Calculated properties

Zn4SeO7 (F-43m, cubic) (using the Zn4TeO7 cell parameters) was studied in DFT-LDA, where its bulk modulus K equals 111 GPa.
Within DFT-LDA, CoAgC2 (Amm2, orthorhombic) is found to have a density of states within about 0.2 eV of the Fermi energy of 0.554 states/eV per atom and an avg. Fermi velocity vF of 2.742 10⁵ m/s.
Within PET-MAD-S 1.6 (machine-learned potential), Ag3In3BiSb (Pm, monoclinic) (remark: without LO-TO splitting) is found to have a highest optical phonon frequency at Γ of 165 cm-1.
TaPtS4 (P2/m, monoclinic) was studied in DFT-LDA, where its density of states within about 0.2 eV of the Fermi energy equals 0.544 states/eV per atom.
Within GGA-PBE, LuInGaAlO6 (Cm, monoclinic) (uniaxially strained by +2.4% along [010]) is found to have a maximum distance from Lu to its first-shell neighbors of 2.430 Å and an average lateral strain of -0.418 %.
InAlAsP (R3m) was studied in GGA-PBEsol, where its heat of formation equals -0.32 eV per atom.
Within PET-OMat-S (machine-learned potential), Pd2Au3Ag2Si3 (P2/m, monoclinic) (remark: without LO-TO splitting) is found to have a highest optical phonon frequency at Γ of 377 cm-1.
Si6Ge5C (Cm, monoclinic) (under +3.6% shear between [001] and [010]) was studied in r²SCAN, where its average nearest-neighbor distance equals 2.183 Å, its min. Si–1NN distance equals 1.956 Å and its maximum distance from Si to its first-shell neighbors equals 2.361 Å.